Simulation summary

[RPBE//rev-vdW-DF2] reaction 4 CoAl(s) + Co(iPr-dad)2(g) → 4 AlN(s) + 5 Co(s) + 8 C(s) + 8 CH4(g), iPr-dad: 1,4-diisopropyl-1,4-diazabutadiene (remark: this method missed its lab check, putting depositions too far uphill): reaction energy (electronic) = -11.36 eV, reaction free energy at 200 °C with each gas at 1 bar = -16.14 eV, reaction free energy at 300 °C with each gas at 1 bar = -16.98 eV, reaction free energy at 400 °C with each gas at 1 bar = -17.81 eV
[ωB97M-V//ωB97X-D3(BJ)] gaseous WO(NH2), name: amidooxotungsten (remark: a ground state's spin is unsure): contribution of tungsten 6s atomic orbitals to the molecular orbital holding the excess electron in the relaxed anion = 64 %, contribution of tungsten 5d atomic orbitals to the molecular orbital holding the excess electron in the relaxed anion = 23 %, proportion of the added electron's orbital lying outside the occupied shells of the free atoms at the optimized anion geometry = 7 %, root-mean-square (RMS) radius of the orbital occupied by the extra electron in the geometry-optimized anion = 2.1 Å
[optB88-vdW//r²SCAN+rVV10] clean Mo(110), MoO2Cl2 adsorbed on a full inhibitor layer of butyl(dimethylamino)dimethylsilane (bound by SiMe2(nBu)(NMe2) → SiC8H20N* + ½ H2; 2.0 per nm²), less one molecule per cell,, slab cell with a surface area of 1.54 nm² (remark: not checked against measurements): E_ads of the molecule (negative = bound) = -4.67 eV
[B2GP-PLYP-D3(BJ)//ωB97X-D3(BJ)] gaseous InMe(NHtBu), name: (tert-butylamido)(methyl)indium (remark: not checked against measurements): vertical ionization energy = 6.91 eV, adiabatic IE = 5.82 eV, vertical first electron affinity = 0.97 eV, adiabatic EA = 1.57 eV, anion vertical detachment energy = 1.81 eV